| compound | space group | theory | remark | electron band mass [m_0] |
|---|---|---|---|---|
| CsK₃Ag₂As₂ | No. 6 | DFT-PBEsol | - | 0.29 |
| Rb2CdThSe4 | P2/m | DFT (r2SCAN) | - | 0.29 |
| Al₅P₂As₂Sb | No. 44 | DFT-PBEsol | - | 0.33 |
| In₂GaAlSb₄ | No. 82 | DFT (LDA) | doubtful: the gap is so narrow that the bands may be inverted | 0.02 |
| Cd₂HgZn₃Te₆ | No. 156 | r²SCAN+SOC | - | 0.07 |
| BaSrAuSb | No. 216 | DFT (r2SCAN) | - | 0.18 |
| SnSb2O6 | C2/c | HISS+SOC | - | 0.56 |
| BeMgCd2Te3Se | Cm | DFT (r2SCAN) | - | 0.16 |